gaseous HfBr(NMe2)3⁺, doublet, cation of: bromotris(dimethylamido)hafnium by ωB97X-D3(BJ) → lowest Hirshfeld spin population of any NMe2 ligand 0.00, maximum Hirshfeld spin population on a single dimethylamido ligand 0.91
gaseous InMe(NMe2)2⁺, doublet, cation of: bis(dimethylamido)(methyl)indium by ωB97X-D3(BJ) → lowest Hirshfeld spin population of any NMe2 ligand 0.02, maximum Hirshfeld spin population on a single dimethylamido ligand 0.97